Cs2InI5 (I4mm) by r2SCAN shifted to the HSE06 gap with spin–orbit coupling -> calculated onset–gap separation (E_onset − E_gap) 0.16 eV, direct absorption onset at α = 10 μm⁻¹ 3.08 eV, α at 589 nm (direct transitions only) 0.00 per μm, theoretical maximum power conversion efficiency of a 0.5 μm thick solar cell from direct absorption 14.8 %
KNa2NbBr8 (P-1) by r2SCAN+rVV10 shifted to the HSE06 gap -> RI (long-wavelength limit) 2.24, optical permittivity ε_opt 5.00, refractive index at 589 nm 2.64, long-wavelength refractive-index anisotropy 0.098, optical birefringence at 589 nm 0.915, direct absorption onset at α = 1 μm⁻¹ 1.69 eV
orthorhombic Bi3In2La (No. 65) by r2SCAN+rVV10 -> DOS at the Fermi level 0.38 per eV per atom
CsAtF (I4/mmm) by r2SCAN+rVV10 -> valence-band hole effective mass within the ab plane 0.72 m₀
Co2Rh (C2/m) by r2SCAN with spin–orbit coupling -> magnetocrystalline anisotropy constant 0.41 MJ/m³, magnetocrystalline energy 0.046 meV per magnetic atom, μ₀H_a 0.65 T, magnetic hardness parameter √(K/(μ₀M_s²)) 0.46, theoretical (BH)_max 470 kJ/m³, spin magnetization 1.56 T
C14 LuTc2 by DFT (r2SCAN) -> imaginary part of the interband dielectric function at 3 eV 18, imaginary part of the interband dielectric function at 5 eV 8.6
trigonal AsCsHNa (No. 156) by r2SCAN+rVV10 -> average electron effective mass 0.31 m₀
monoclinic IrLi4O6Ti (No. 5) by DFT (r2SCAN) -> heat of formation -2.19 eV/atom
cubic GePd7 (No. 225) by DFT (r2SCAN) -> heat of formation -0.18 eV/atom
monoclinic KCm2NbO6 (No. 12) by DFT (r2SCAN) -> number of electrons in occupied 3p states per K atom 5.9, potassium 3p band centre (filled states only, valence band top at zero) -13.26 eV, Cm 6d electron count per atom (filled states) 1.1, mean energy of filled Cm 6d states referenced to the top of the valence band -3.75 eV, Cm 5f electron count per atom (filled states) 7.1, mean energy of filled Cm 5f states referenced to the top of the valence band -1.33 eV
triclinic Cs2SSe4 (No. 2) by hybrid DFT (HSE06) -> calculated smallest direct band-gap energy E_g,dir 1.50 eV, calculated band gap with SOC 1.46 eV
orthorhombic ordered Sr0.5Ca1.5Pt (No. 26) by DFT (r2SCAN) -> reflectivity at 450 nm 31 %, reflectivity at 550 nm 60 %, reflectivity at 633 nm 65 %, reflectivity at 650 nm 65 %